When Mg<sub>4</sub>MnSe<sub>5</sub> (I-4) is calculated with r2SCAN+rVV10, the largest on-site spin moment (sphere-integrated) is 4.32 μB. We ran r²SCAN on Ni<sub>3</sub>Pt<sub>2</sub> (I4/mmm) and found that its net spin moment is 0.6 μB per atom. We ran r²SCAN on Zr<sub>6</sub>CrAl<sub>2</sub> (P-62m) and found that its net spin moment is 0.0 μB per atom. When LiInTeSe (Cc) is calculated with r2SCAN+rVV10, the normalized first moment of the occupied Te 5p projected density of states about the VBM is -1.54 eV, the per-atom electron population of the occupied Se(4p) states is 4.8 and the normalized first moment of the occupied Se 4p projected density of states about the VBM is -2.06 eV.